[rev-vdW-DF2//r2SCAN+rVV10] amorphous HfO2 surface bearing 6.7 OH groups per nm², reaction C5H9O2* + H* → tBuCOOH at a full inhibitor layer of pivalic acid (bound by tBuCOOH + OH* → C5H9O2* + H2O; 3.3 per nm²), 1.19 nm² cell (remark: r2SCAN+rVV10 missed its lab check on layers' densities and losses; one patch of a glass that a learned potential made): reaction energy including product desorption = 2.09 eV
[r2SCAN+rVV10//rev-vdW-DF2] bond scission of adsorbed Mo(CO)6 that gives Mo(CO)5* and CO* on the Si-terminated (110) surface of Mo3Si (remark: this method puts whole depositions too far uphill; a bond is so stretched that an adsorbate may be little more than its pieces): energy change of the surface reaction, each species adsorbed on its own = -2.17 eV
[rev-vdW-DF2] surface reaction Si2H6* + Cl* → SiH3SiH2* + HCl* on the Si-terminated CoSi2(111) surface (remark: not checked against measurements; an adsorbed state has a lower form, perhaps behind a barrier; a bond is so stretched that an adsorbate may be little more than its pieces): energy change of the surface reaction, each species adsorbed on its own = -0.36 eV
[rev-vdW-DF2] reaction Mo((CH3)3CN)2(N(CH3)2)2* → Mo((CH3)3CN)(N(CH3)2)2* + (CH3)3CN* on Si-terminated tetragonal MoSi2(112) (remark: this method puts whole depositions too far uphill): energy change of the surface reaction, each species adsorbed on its own = -1.83 eV
[optB88-vdW//rev-vdW-DF2] step in which adsorbed CHCHCHCHC and adsorbed O react to give adsorbed CCHCHCHC and adsorbed OH on Rh(111) (remark: not checked against measurements): energy change of the surface reaction, each species adsorbed on its own = 0.05 eV
[r2SCAN+rVV10//rev-vdW-DF2] splitting of CHCHC* into co-products CHC* and CH* on the (0001) face of cobalt (remark: not checked against measurements): energy change of the surface reaction, each species adsorbed on its own = -0.01 eV
[optB88-vdW//rev-vdW-DF2] reaction cyclo[CH(SiI2)CHCHCHCH]* → cyclo[CH(SiI)CHCHCHCH]* + I* on Si-terminated TiSi(210) (axes b < c < a) (remark: not checked against measurements): energy change of the surface reaction, each species adsorbed on its own = -0.07 eV
[optB88-vdW//rev-vdW-DF2] reaction Mo(Cp)* → Mo(cyclo[CCHCHCHCH])* + H* on Mo(321) (remark: this method puts whole depositions too far uphill): energy change of the surface reaction, each species adsorbed on its own = -0.55 eV
[optB88-vdW//rev-vdW-DF2] decomposition of adsorbed Al(CH3CH(CH2)CH3)2Cl to adsorbed Al(CH3CH(CH2)CH3)2 and adsorbed Cl on RhAl(110) terminated by both Al and Rh (remark: this method puts whole depositions too far uphill; an adsorbate has partly split): energy change of the surface reaction, each species adsorbed on its own = -0.04 eV
[r2SCAN+rVV10//rev-vdW-DF2] the reaction SiBrI* → SiI* + Br* on Si-terminated C54-TiSi2(111) (remark: not checked against measurements): energy change of the surface reaction, each species adsorbed on its own = 0.01 eV
[optB88-vdW//rev-vdW-DF2] reaction C2H6* → 2 CH3* on Si-terminated MnP-type RhSi(011) (axes b < a < c) (remark: not checked against measurements): energy change of the surface reaction, each species adsorbed on its own = -0.81 eV
[optB88-vdW//rev-vdW-DF2] reaction Ti(N(CH3)2)2Cl2* + Al* → Ti(N(CH3)2)2Cl* + AlCl* on Al-terminated γ-TiAl(110) (remark: this method puts whole depositions too far uphill): energy change of the surface reaction, each species adsorbed on its own = -0.58 eV
[optB88-vdW//rev-vdW-DF2] step in which adsorbed CH3CHO and adsorbed O react to give adsorbed CH2CHO and adsorbed OH on Ru(0001) (remark: not checked against measurements): energy change of the surface reaction, each species adsorbed on its own = 0.34 eV
[HSE06-D3(BJ)//r2SCAN+rVV10] (2×1)-reconstructed Si(100) carrying one F on every dimer atom, etch step (*Si)SiF3 + F2(g) → *SiF + SiF4(g) (F2 breaking the last Si-Si back bond; once the site has reacted with 2 F2), 1.18 nm² cell (remark: not checked against measurements): ΔEr from isolated reactants to desorbed products = -7.65 eV
[rev-vdW-DF2] formation of cyclo[C(CH2CH3)CH2CH2CHCH]* and H* from cyclo[C(CH2CH3)CH2CH2CH2CH]* on the Ir(211) facet (remark: not checked against measurements): energy change of the surface reaction, each species adsorbed on its own = -0.65 eV
[HSE06-D3(BJ)//r2SCAN+rVV10] amorphous Al2O3 with 7.2 OH per nm², reaction O-H* + SiMe3(NEt2) → O-SiMe3* + HNEt2 (SiMe3(NEt2) = (diethylamino)trimethylsilane), 1.11 nm² cell (remark: not checked against measurements; one patch of a glass that a learned potential made; the slab has a lower form): final-state energy with products adsorbed, relative to reactants at infinite separation = -1.57 eV, overall energy change of reaction from isolated reactants to isolated products = -1.16 eV, energy required to desorb the gaseous product = 0.41 eV
[r2SCAN+rVV10] (101)-oriented α-cristobalite SiO2 with 4.9 single surface silanol groups per square nanometer, etch step (*O)3Sn(OH) + HF(g) → (*O)3SnF + H2O(g) (HF replacing OH; Sn in place of the reacting Si atom), 1.63 nm² cell (remark: not checked against measurements): relative energy of the separated products (separated reactants = 0) = -0.10 eV, reaction energy ΔEr (free reactants to adsorbed products, desorption excluded) = -0.84 eV, desorption energy E_des of the volatile product = 0.74 eV
[rev-vdW-DF2 on r2SCAN+rVV10 geometries] SiOₓ (amorphous, x = 1.5, cell formula Si44O66), reaction Si-Si + H2O → Si-OH + H-Si of one molecule with one Si-Si bond, at one 2.33 Å bond picked as typical, with the attacked Si bonded to 3 O and 1 Si, and the leaving Si to 1 O and 3 Si at angles of 104°, 108° and 114° to the bond (remark: the same calculation in r2SCAN+rVV10 missed its lab check on reaction energies; the glass is a bond-switching model): net reaction energy E_rxn (reference: molecule in vacuum and empty glass matrix, negative values favorable) = -0.40 eV
[RPBE//rev-vdW-DF2] bond scission of adsorbed CH3C(C)C(CH2)CH2 that gives CH2CCH2* and CH3CC* on the Al-terminated (100) surface of RuAl (remark: not checked against measurements): energy change of the surface reaction, each species adsorbed on its own = 0.17 eV
[RPBE//rev-vdW-DF2] surface decomposition of TaCl4* to TaCl3* + Cl* on the Si termination of TaSi2(10-12) (remark: this method puts whole depositions too far uphill; the surface itself rearranges): energy change of the surface reaction, each species adsorbed on its own = -0.76 eV
[r2SCAN+rVV10] clean tungsten (110) surface, reaction BuNH2 → C4H10N* + H* (by N-H scission; BuNH2 = butylamine), 1.13 nm² cell (remark: not checked against measurements): final-state energy with products adsorbed, relative to reactants at infinite separation = -2.66 eV
[rev-vdW-DF2] reaction Al(N(CH3)2)2(CH3)* → Al(N(CH3)2)2* + CH3* on Al-terminated Al3Ta(110) (remark: this method puts whole depositions too far uphill): energy change of the surface reaction, each species adsorbed on its own = 0.63 eV
[rev-vdW-DF2] dissociation step *CH3C(CH3)N → *CH3CN + *CH3 on the (100) facet of TiN terminated by both N and Ti (remark: not checked against measurements): energy change of the surface reaction, each species adsorbed on its own = 0.81 eV
[optB88-vdW//rev-vdW-DF2] the reaction Ni(CH3NC(CH3)NCH2)(Me-amd)* → Ni(Me-amd)* + CH3NC(CH3)NCH2* on Al/Ni-terminated NiAl(110), Me-amd: N,N'-dimethylacetamidinate (remark: this method puts whole depositions too far uphill): energy change of the surface reaction, each species adsorbed on its own = -0.14 eV
[rev-vdW-DF2//r2SCAN+rVV10] Si0.5Ge0.5(100) 2×1 with a single F bonded to each dimer atom, etch step (*Ge)2(*SiF)GeF + F(g) → (*Ge)2GeF2 + *SiF• (F• breaking the Ge-Si dimer bond, from the Ge side), 1.22 nm² cell (remark: not checked against measurements; one random arrangement of the alloy): reaction energy from the separated reactants to the product = -3.38 eV
[RPBE//rev-vdW-DF2] the reaction TiCpCl3* + AlCl2* → TiCpCl2* + AlCl3* on Al-terminated Al3Ti(110) (remark: this method puts whole depositions too far uphill): energy change of the surface reaction, each species adsorbed on its own = -0.57 eV
[PBE0-D3(BJ) on r2SCAN+rVV10 geometries] silicon-rich amorphous SiN:H containing 13 at.% hydrogen (modeled as Si52N56H16), reaction Si-H + HF → Si-F + H2 of one molecule with one Si-H bond, at one 1.49 Å bond picked for a low product, with the attacked Si bonded to 1 H and 3 N, and the leaving H to 1 Si (remark: the same calculation in r2SCAN+rVV10 missed its lab check on reaction energies; the glass is a bond-switching model): reaction energy ΔE (from the isolated molecule and bare glass, byproduct released as gas, negative if favorable) = -1.38 eV
[rev-vdW-DF2] the reaction Si2* → 2 Si* on Si-terminated NiSi2(111) (remark: not checked against measurements; an adsorbate's atoms are at most weakly bonded to each other): energy change of the surface reaction, each species adsorbed on its own = -0.82 eV
[RPBE//rev-vdW-DF2] the reaction Ni(NO)* → Ni* + NO* on Ni(111) (remark: this method puts whole depositions too far uphill; a ligand is bound by another atom than usual): energy change of the surface reaction, each species adsorbed on its own = -0.19 eV
[optB88-vdW//rev-vdW-DF2] decomposition of chemisorbed or physisorbed NH2N to surface-bound NHN and H on Hf/N-terminated HfN(100) (remark: not checked against measurements; the program warned about an electronic state): energy change of the surface reaction, each species adsorbed on its own = -0.66 eV
[rev-vdW-DF2] reaction AlH(EtCp)* → Al(EtCp)* + H* on Al/Co-terminated CoAl(110) (remark: this method puts whole depositions too far uphill): energy change of the surface reaction, each species adsorbed on its own = -0.58 eV
[rev-vdW-DF2] the reaction Si2H6* + Cl* → SiH3SiH2* + HCl* on Si-terminated ZrSi2(021) (axes c < a < b) (remark: not checked against measurements; a pose with a barely broken bond is lower): energy change of the surface reaction, each species adsorbed on its own = 0.60 eV